Relaxed structures from a DFT study of interstitial Hf at the Frank partial of interstitial type in Si (Fd-3m)

They can include metastable forms and reference structures, such as a clean host or a free molecule. Learned potentials proposed many of the starting structures, and made any amorphous part.

The defect in the dipole's cell (HfSi624, charge -2), relaxed in r2SCAN:
625
Lattice="20.0514 -20.3168 -0.0005 20.2121 20.3168 -0.0013 0 0 15.3992" pbc="T T T"
Si 25.35 -12.416 0.016
Si 25.363 -10.077 0.05
Si 18.63 -9.767 0.017
Si 14.12 -9.117 0.004
Si 20.877 -9.037 0.034
Si 14.137 -6.735 0.041
Si 28.008 3.087 0.028
Si 25.578 6.798 0.02
Si 18.815 9.015 0.034
Si 21.065 9.762 0.012
Si 14.34 12.393 0.02
Si 27.65 -9.556 0.091
Si 27.645 -7.182 0.1
Si 20.893 -6.693 0.069
Si 29.924 -6.652 0.093
Si 23.166 -6.032 0.084
Si 16.369 -5.883 0.062
Si 29.945 -4.288 0.101
Si 23.19 -3.672 0.119
Si 16.384 -3.507 0.111
Si 25.462 -3.004 0.133
Si 11.806 -2.795 0.117
Si 18.657 -2.74 0.116
Si 21.049 2.736 0.11
Si 23.328 3.511 0.099
Si 16.464 3.602 0.129
Si 23.354 5.896 0.054
Si 16.51 5.976 0.091
Si 9.781 6.548 0.125
Si 18.791 6.663 0.069
Si 12.049 7.124 0.11
Si 12.048 9.501 0.091
Si 14.33 10.048 0.053
Si 25.292 -0.62 0.191
Si 18.705 -0.369 0.176
Si 20.974 0.364 0.169
Si 14.176 2.893 0.16
Si 9.759 4.155 0.172
Si 14.18 0.477 0.273
Si 11.92 -0.29 0.422
Si 27.513 -0.057 0.368
Si 8.294 -1.337 1.474
Si 6.006 -1.138 1.602
Si 33.691 -1.127 1.699
Si 5.945 1.122 1.659
Si 33.718 1.138 1.68
Si 31.469 1.464 1.682
Si 3.833 1.947 1.748
Si 22.074 18.344 1.74
Si 19.73 -19.151 1.766
Si 6.399 -4.765 1.842
Si 8.516 -3.629 1.843
Si 35.812 -1.945 1.761
Si 37.796 1.983 1.758
Si 22.135 16.001 1.838
Si 19.924 19.154 1.764
Si 24.111 -16.071 1.874
Si 17.547 -15.991 1.851
Si 19.744 -15.209 1.864
Si 26.439 -13.266 1.941
Si 13.087 -13.136 1.877
Si 19.74 -12.879 1.902
Si 15.27 -12.195 1.896
Si 21.977 -12.162 1.92
Si 15.268 -9.839 1.929
Si 10.81 -9.526 1.894
Si 17.496 -9.008 1.947
Si 10.869 -7.162 1.888
Si 33.323 -4.737 1.904
Si 35.618 -4.251 1.876
Si 31.207 3.798 1.88
Si 6.357 4.728 1.899
Si 33.336 4.858 1.855
Si 26.753 6.091 1.944
Si 28.86 7.281 1.888
Si 22.218 9.022 1.939
Si 28.898 9.639 1.889
Si 24.446 9.883 1.919
Si 17.714 12.15 1.919
Si 24.452 12.242 1.885
Si 19.95 12.877 1.897
Si 13.253 13.25 1.944
Si 26.635 13.226 1.866
Si 19.939 15.21 1.859
Si 28.742 -10.463 2.022
Si 21.995 -9.83 1.957
Si 24.273 -9.217 1.978
Si 31.008 -7.536 2.027
Si 24.288 -6.861 2.007
Si 17.512 -6.648 1.985
Si 26.571 -6.257 2.03
Si 12.981 -5.997 1.971
Si 19.772 -5.891 2
Si 12.976 -3.572 2.033
Si 19.804 -3.527 2.037
Si 22.088 -2.814 2.05
Si 15.233 -2.723 2.045
Hf 28.85 1.406 1.956
Si 24.506 2.715 2.009
Si 19.9 3.521 2.033
Si 26.728 3.681 1.971
Si 19.936 5.886 1.995
Si 13.118 6.196 2.039
Si 22.201 6.657 1.974
Si 15.399 6.821 2.013
Si 8.694 7.478 2.035
Si 15.42 9.184 1.98
Si 17.697 9.813 1.956
Si 10.962 10.41 2.021
Si 26.597 -3.862 2.059
Si 28.926 -3.409 2.077
Si 22.105 -0.431 2.104
Si 24.366 0.306 2.143
Si 17.574 0.422 2.112
Si 17.61 2.797 2.056
Si 10.796 3.15 2.132
Si 13.077 3.793 2.075
Si 15.311 -0.333 2.171
Si 10.876 0.717 2.424
Si 28.941 -1.115 2.521
Si 8.822 -0.068 3.336
Si 5.027 -1.929 3.549
Si 30.847 0.077 3.531
Si 32.529 -1.581 3.641
Si 7.144 1.591 3.579
Si 34.66 1.966 3.624
Si 20.744 -18.349 3.697
Si 2.869 -1.165 3.656
Si 36.819 -1.142 3.686
Si 2.831 1.148 3.673
Si 36.806 1.175 3.682
Si 18.908 18.352 3.694
Si 20.82 -16.007 3.785
Si 23.039 -15.274 3.802
Si 16.462 -15.213 3.784
Si 23.07 -12.962 3.843
Si 16.421 -12.89 3.82
Si 18.635 -12.1 3.833
Si 11.969 -10.156 3.825
Si 7.593 -7.69 3.801
Si 9.718 -6.52 3.805
Si 5.191 -4.218 3.758
Si 9.741 -4.138 3.792
Si 32.243 -3.883 3.831
Si 7.443 3.874 3.821
Si 34.504 4.261 3.777
Si 29.996 4.39 3.805
Si 30.035 6.724 3.822
Si 32.154 7.819 3.811
Si 25.605 9.177 3.848
Si 27.752 10.268 3.822
Si 21.066 12.105 3.825
Si 23.281 12.914 3.807
Si 16.619 12.954 3.842
Si 23.235 15.237 3.769
Si 16.641 15.27 3.804
Si 18.859 16.007 3.78
Si 25.352 -12.412 3.868
Si 25.368 -10.072 3.903
Si 18.636 -9.76 3.87
Si 27.655 -9.548 3.944
Si 14.121 -9.116 3.859
Si 20.884 -9.027 3.886
Si 14.138 -6.734 3.895
Si 20.906 -6.681 3.921
Si 23.183 -6.012 3.936
Si 16.37 -5.881 3.915
Si 28.004 3.051 3.897
Si 23.346 3.505 3.931
Si 23.359 5.891 3.896
Si 16.51 5.977 3.941
Si 18.791 6.663 3.917
Si 25.586 6.783 3.877
Si 18.815 9.015 3.883
Si 12.047 9.502 3.945
Si 21.066 9.762 3.861
Si 14.329 10.048 3.904
Si 14.34 12.393 3.871
Si 27.654 -7.171 3.957
Si 29.933 -6.63 3.982
Si 29.944 -4.257 4.032
Si 23.221 -3.645 3.967
Si 16.386 -3.506 3.963
Si 25.502 -2.957 3.993
Si 11.805 -2.796 3.969
Si 18.66 -2.739 3.968
Si 18.71 -0.369 4.031
Si 20.982 0.363 4.022
Si 21.06 2.735 3.956
Si 14.177 2.893 4.009
Si 16.464 3.602 3.979
Si 9.758 4.155 4.022
Si 9.781 6.548 3.976
Si 12.049 7.125 3.961
Si 25.513 -0.565 4.066
Si 14.18 0.477 4.123
Si 27.81 -0.028 4.205
Si 11.92 -0.29 4.273
Si 8.29 -1.337 5.324
Si 31.412 1.408 5.424
Si 6.002 -1.138 5.453
Si 5.941 1.122 5.51
Si 33.687 1.167 5.527
Si 19.735 -19.15 5.623
Si 35.829 -1.945 5.618
Si 33.724 -1.098 5.57
Si 3.829 1.947 5.601
Si 37.804 1.983 5.619
Si 22.073 18.345 5.591
Si 19.923 19.154 5.617
Si 24.111 -16.071 5.724
Si 17.55 -15.989 5.704
Si 19.747 -15.206 5.716
Si 13.075 -13.169 5.734
Si 10.804 -9.535 5.749
Si 10.868 -7.169 5.742
Si 6.396 -4.763 5.694
Si 35.623 -4.249 5.729
Si 8.514 -3.628 5.694
Si 31.172 3.714 5.695
Si 6.357 4.728 5.749
Si 33.296 4.819 5.706
Si 24.451 12.242 5.736
Si 19.95 12.877 5.747
Si 26.632 13.228 5.719
Si 19.939 15.21 5.709
Si 22.134 16.003 5.688
Si 26.44 -13.266 5.792
Si 19.746 -12.874 5.754
Si 15.259 -12.208 5.751
Si 21.982 -12.154 5.771
Si 15.263 -9.849 5.782
Si 22.003 -9.82 5.808
Si 24.281 -9.202 5.829
Si 17.494 -9.011 5.799
Si 17.514 -6.649 5.836
Si 12.978 -6.001 5.823
Si 19.776 -5.888 5.85
Si 33.328 -4.737 5.759
Si 26.758 3.589 5.847
Si 19.938 5.886 5.843
Si 26.744 6.033 5.8
Si 22.204 6.652 5.819
Si 28.832 7.26 5.752
Si 22.218 9.019 5.787
Si 15.421 9.184 5.83
Si 28.894 9.623 5.753
Si 17.697 9.813 5.805
Si 24.445 9.882 5.769
Si 17.714 12.15 5.769
Si 13.255 13.25 5.798
Si 28.743 -10.461 5.873
Si 31.012 -7.539 5.892
Si 24.304 -6.84 5.859
Si 26.587 -6.228 5.883
Si 26.624 -3.823 5.913
Si 12.976 -3.574 5.884
Si 19.813 -3.524 5.887
Si 22.101 -2.808 5.896
Si 15.231 -2.724 5.894
Si 22.143 -0.429 5.94
Si 24.503 2.711 5.854
Si 17.613 2.797 5.904
Si 19.905 3.521 5.878
Si 13.078 3.792 5.925
Si 13.119 6.195 5.888
Si 15.399 6.821 5.863
Si 8.695 7.479 5.886
Si 10.964 10.408 5.878
Si 28.907 -3.197 5.973
Si 15.31 -0.334 6.021
Si 24.421 0.313 5.971
Si 17.574 0.423 5.961
Si 10.796 3.15 5.981
Si 28.845 -0.775 6.256
Si 10.875 0.717 6.272
Si 8.822 -0.066 7.184
Si 30.841 0.097 7.252
Si 5.021 -1.927 7.401
Si 7.144 1.592 7.428
Si 32.514 -1.574 7.483
Si 2.862 -1.164 7.51
Si 36.825 -1.142 7.546
Si 2.827 1.148 7.528
Si 36.799 1.174 7.538
Si 34.65 1.955 7.471
Si 20.74 -18.349 7.556
Si 20.822 -16.006 7.636
Si 16.454 -15.217 7.633
Si 5.188 -4.215 7.609
Si 9.741 -4.138 7.642
Si 29.954 4.192 7.65
Si 34.494 4.25 7.623
Si 23.232 15.24 7.618
Si 18.86 16.007 7.631
Si 18.911 18.352 7.55
Si 23.041 -15.273 7.652
Si 23.073 -12.96 7.692
Si 16.421 -12.893 7.67
Si 25.355 -12.408 7.717
Si 18.636 -12.097 7.683
Si 11.949 -10.205 7.673
Si 18.641 -9.756 7.719
Si 14.104 -9.139 7.708
Si 20.892 -9.017 7.735
Si 7.59 -7.691 7.652
Si 14.131 -6.749 7.743
Si 9.716 -6.52 7.656
Si 32.242 -3.872 7.677
Si 7.444 3.874 7.67
Si 23.353 5.89 7.747
Si 29.981 6.581 7.659
Si 25.583 6.772 7.723
Si 32.106 7.75 7.656
Si 18.814 9.015 7.732
Si 25.604 9.169 7.695
Si 21.065 9.76 7.709
Si 27.746 10.268 7.674
Si 21.065 12.104 7.674
Si 14.342 12.392 7.723
Si 23.277 12.917 7.655
Si 16.621 12.953 7.693
Si 16.644 15.269 7.656
Si 25.371 -10.066 7.751
Si 27.658 -9.541 7.793
Si 27.656 -7.162 7.805
Si 20.919 -6.666 7.771
Si 29.924 -6.591 7.822
Si 23.199 -5.986 7.786
Si 16.364 -5.889 7.763
Si 23.243 -3.611 7.82
Si 16.384 -3.511 7.811
Si 25.531 -2.909 7.844
Si 11.803 -2.796 7.818
Si 18.66 -2.74 7.815
Si 21.061 2.736 7.803
Si 27.912 2.799 7.792
Si 23.345 3.506 7.782
Si 16.465 3.602 7.826
Si 16.51 5.977 7.789
Si 9.782 6.547 7.825
Si 18.792 6.663 7.765
Si 12.05 7.121 7.811
Si 12.05 9.496 7.795
Si 14.331 10.047 7.755
Si 29.934 -4.199 7.864
Si 25.53 -0.487 7.944
Si 18.719 -0.37 7.872
Si 20.997 0.364 7.858
Si 14.177 2.892 7.857
Si 9.759 4.154 7.872
Si 14.176 0.476 7.97
Si 11.917 -0.29 8.121
Si 27.797 0.269 8.101
Si 8.293 -1.334 9.172
Si 6.005 -1.137 9.301
Si 31.359 1.358 9.257
Si 33.707 -1.107 9.418
Si 5.944 1.123 9.36
Si 33.647 1.156 9.363
Si 22.066 18.346 9.447
Si 19.722 -19.151 9.48
Si 6.396 -4.759 9.542
Si 8.513 -3.626 9.543
Si 35.817 -1.943 9.472
Si 3.833 1.948 9.45
Si 37.786 1.979 9.48
Si 22.133 16.003 9.539
Si 19.914 19.154 9.477
Si 24.112 -16.071 9.573
Si 17.547 -15.993 9.552
Si 19.745 -15.207 9.564
Si 26.441 -13.266 9.64
Si 13.063 -13.185 9.577
Si 19.746 -12.875 9.602
Si 15.248 -12.215 9.595
Si 21.983 -12.154 9.619
Si 15.259 -9.857 9.628
Si 10.8 -9.547 9.594
Si 17.49 -9.014 9.646
Si 10.867 -7.177 9.588
Si 33.326 -4.734 9.605
Si 35.621 -4.248 9.578
Si 31.173 3.667 9.556
Si 6.359 4.728 9.598
Si 33.289 4.804 9.555
Si 28.829 7.227 9.591
Si 22.216 9.019 9.636
Si 28.896 9.599 9.591
Si 24.441 9.885 9.612
Si 17.714 12.15 9.621
Si 24.449 12.244 9.581
Si 19.95 12.877 9.597
Si 26.629 13.233 9.566
Si 13.253 13.253 9.646
Si 19.939 15.21 9.56
Si 28.743 -10.462 9.72
Si 22.005 -9.819 9.656
Si 24.282 -9.199 9.677
Si 31.008 -7.532 9.724
Si 24.305 -6.836 9.708
Si 17.512 -6.652 9.683
Si 26.587 -6.224 9.731
Si 12.975 -6.006 9.67
Si 19.774 -5.888 9.697
Si 12.974 -3.578 9.731
Si 19.809 -3.525 9.735
Si 22.096 -2.803 9.747
Si 15.229 -2.727 9.742
Si 24.48 2.724 9.726
Si 19.905 3.521 9.727
Si 26.734 3.586 9.707
Si 19.935 5.885 9.692
Si 26.731 6.027 9.657
Si 13.121 6.191 9.738
Si 22.2 6.652 9.67
Si 15.4 6.82 9.713
Si 8.696 7.479 9.734
Si 15.422 9.184 9.681
Si 17.698 9.813 9.656
Si 10.963 10.412 9.718
Si 26.623 -3.816 9.762
Si 28.902 -3.175 9.82
Si 22.12 -0.427 9.796
Si 24.385 0.327 9.836
Si 17.569 0.421 9.8
Si 17.612 2.796 9.752
Si 10.796 3.149 9.831
Si 13.079 3.79 9.774
Si 15.307 -0.335 9.864
Si 28.807 -0.729 10.137
Si 10.877 0.717 10.122
Si 8.823 -0.067 11.034
Si 30.816 0.095 11.135
Si 5.027 -1.927 11.249
Si 32.492 -1.575 11.336
Si 7.147 1.592 11.277
Si 34.59 1.942 11.327
Si 20.745 -18.349 11.402
Si 2.87 -1.164 11.357
Si 36.795 -1.143 11.409
Si 2.831 1.148 11.376
Si 36.754 1.172 11.391
Si 18.889 18.354 11.408
Si 20.821 -16.007 11.483
Si 23.04 -15.274 11.5
Si 16.452 -15.222 11.479
Si 23.072 -12.962 11.541
Si 16.417 -12.898 11.513
Si 18.632 -12.101 11.528
Si 11.948 -10.205 11.519
Si 7.592 -7.692 11.493
Si 9.715 -6.52 11.499
Si 5.189 -4.214 11.458
Si 9.741 -4.138 11.488
Si 32.239 -3.876 11.528
Si 7.444 3.874 11.519
Si 29.952 4.187 11.5
Si 34.493 4.243 11.47
Si 29.982 6.577 11.506
Si 32.105 7.75 11.501
Si 25.598 9.181 11.538
Si 27.747 10.266 11.509
Si 21.066 12.104 11.524
Si 23.279 12.916 11.504
Si 16.619 12.955 11.544
Si 23.234 15.238 11.468
Si 16.641 15.272 11.506
Si 18.857 16.008 11.482
Si 25.353 -12.411 11.565
Si 25.368 -10.071 11.598
Si 18.637 -9.76 11.566
Si 27.655 -9.548 11.64
Si 14.103 -9.141 11.554
Si 20.888 -9.021 11.583
Si 27.651 -7.171 11.65
Si 14.13 -6.751 11.59
Si 20.912 -6.671 11.618
Si 23.191 -5.993 11.634
Si 16.362 -5.891 11.611
Si 23.346 5.895 11.602
Si 16.511 5.976 11.64
Si 18.792 6.662 11.617
Si 25.569 6.792 11.567
Si 18.815 9.014 11.582
Si 12.05 9.495 11.637
Si 21.065 9.76 11.56
Si 14.33 10.05 11.604
Si 14.34 12.396 11.573
Si 29.921 -6.608 11.654
Si 29.934 -4.224 11.689
Si 23.232 -3.619 11.67
Si 16.38 -3.513 11.659
Si 25.517 -2.92 11.693
Si 11.804 -2.796 11.666
Si 18.653 -2.742 11.662
Si 18.694 -0.371 11.716
Si 20.958 0.365 11.701
Si 21.049 2.737 11.66
Si 27.898 2.809 11.652
Si 14.177 2.892 11.707
Si 23.331 3.512 11.65
Si 16.465 3.601 11.676
Si 9.759 4.154 11.721
Si 9.782 6.547 11.674
Si 12.051 7.12 11.657
Si 25.489 -0.5 11.792
Si 14.181 0.477 11.82
Si 11.921 -0.29 11.97
Si 27.737 0.27 11.985
Si 8.295 -1.336 13.022
Si 6.007 -1.138 13.151
Si 5.947 1.122 13.209
Si 33.577 1.159 13.231
Si 31.276 1.356 13.188
Si 19.722 -19.151 13.32
Si 35.768 -1.933 13.335
Si 33.642 -1.103 13.298
Si 3.836 1.947 13.298
Si 37.786 1.98 13.312
Si 22.074 18.344 13.291
Si 19.925 19.154 13.317
Si 24.111 -16.071 13.423
Si 17.547 -15.993 13.398
Si 19.744 -15.209 13.412
Si 13.072 -13.173 13.419
Si 19.741 -12.879 13.45
Si 15.255 -12.212 13.44
Si 10.803 -9.535 13.439
Si 10.867 -7.169 13.433
Si 6.398 -4.763 13.39
Si 35.616 -4.244 13.427
Si 8.516 -3.628 13.391
Si 31.178 3.691 13.41
Si 6.358 4.727 13.448
Si 33.295 4.814 13.397
Si 28.835 7.253 13.432
Si 28.896 9.618 13.431
Si 24.45 12.245 13.431
Si 19.95 12.876 13.447
Si 26.632 13.229 13.412
Si 19.939 15.21 13.409
Si 22.134 16.001 13.388
Si 26.439 -13.267 13.49
Si 21.977 -12.161 13.467
Si 15.26 -9.853 13.475
Si 21.997 -9.828 13.505
Si 24.274 -9.213 13.525
Si 17.49 -9.015 13.493
Si 17.508 -6.654 13.531
Si 12.978 -6.001 13.518
Si 19.768 -5.894 13.546
Si 33.323 -4.729 13.458
Si 26.725 3.643 13.534
Si 19.935 5.886 13.546
Si 26.725 6.065 13.491
Si 22.199 6.656 13.526
Si 22.216 9.021 13.488
Si 15.421 9.184 13.529
Si 17.698 9.812 13.505
Si 24.441 9.887 13.462
Si 17.714 12.149 13.469
Si 13.25 13.255 13.497
Si 28.742 -10.465 13.569
Si 31.009 -7.549 13.559
Si 24.289 -6.855 13.555
Si 26.571 -6.251 13.577
Si 26.602 -3.854 13.602
Si 12.975 -3.574 13.58
Si 19.799 -3.531 13.583
Si 28.893 -3.256 13.632
Si 22.081 -2.814 13.595
Si 15.231 -2.725 13.592
Si 22.069 -0.434 13.628
Si 24.482 2.718 13.587
Si 17.608 2.796 13.604
Si 19.897 3.521 13.582
Si 13.079 3.792 13.624
Si 13.119 6.195 13.588
Si 15.4 6.82 13.562
Si 8.694 7.477 13.583
Si 10.964 10.401 13.561
Si 15.308 -0.334 13.718
Si 24.311 0.315 13.654
Si 17.571 0.422 13.658
Si 10.796 3.15 13.681
Si 28.749 -0.848 13.963
Si 10.878 0.717 13.972
Si 8.825 -0.068 14.885
Si 5.028 -1.93 15.099
Si 30.65 0.113 15.084
Si 7.149 1.591 15.128
Si 34.615 1.959 15.143
Si 20.745 -18.35 15.244
Si 32.398 -1.541 15.217
Si 2.871 -1.165 15.205
Si 36.816 -1.141 15.238
Si 2.832 1.148 15.222
Si 36.773 1.176 15.229
Si 18.905 18.353 15.245
Si 20.819 -16.008 15.333
Si 16.457 -15.219 15.328
Si 7.593 -7.689 15.342
Si 9.719 -6.519 15.35
Si 5.192 -4.218 15.307
Si 9.742 -4.137 15.339
Si 34.496 4.256 15.315
Si 30.021 4.37 15.342
Si 30.044 6.707 15.348
Si 32.154 7.816 15.346
Si 23.235 15.237 15.318
Si 18.858 16.007 15.33
Si 23.038 -15.276 15.351
Si 23.068 -12.964 15.391
Si 16.416 -12.896 15.363
Si 18.63 -12.106 15.378
Si 11.968 -10.158 15.367
Si 32.235 -3.866 15.38
Si 7.444 3.874 15.369
Si 25.601 9.186 15.39
Si 27.75 10.271 15.358
Si 21.066 12.105 15.374
Si 23.281 12.914 15.356
Si 16.619 12.954 15.391
Si 16.641 15.27 15.352
